First-principles data

compound  symmetry  system  observed  method  result
pyrite-type GeN2  -  uniaxially strained by -2% along [111]  -  GW (G0W0@r²SCAN)  onset of the high-absorption region (α ≥ 10/μm) 5.215 eV; reflectivity at 589 nm 17.47 %; n at 589 nm 2.436; absorption index k at 589 nm 0.000; n at 193 nm 3.055; absorption index k at 193 nm 0.421
shandite-type Co3Sn2S2  -  -  -  BLYP  E_form -0.22 eV atom⁻¹
beta-TaNO  P21/c  +1.5% shear strain between [001] and [010]  unstrained TaNO (P21/c): band gap = 2.5 eV  HSE06  calculated band gap 3.17 eV
Cs2BaPb2Te4  C2/m  under +1.2% shear between [001] and [010]  -  PBEsol  electron band mass 0.25 m_e
Ag2UO4  Cmmm  -  -  r²SCAN  mean atomic volume 16.6 Å3/atom
KCN  Cc  -  -  DD-PBE0  calculated band gap 10.10 eV
SrNiGa2  Cmcm  -  -  r²SCAN  mean atomic volume 20.4 Å3/atom
Ta7Ru  I4/mmm  -  -  HSE06  wavenumber of the lowest-lying optical phonon at the Brillouin zone centre (negative if imaginary) 106.7 cm^-1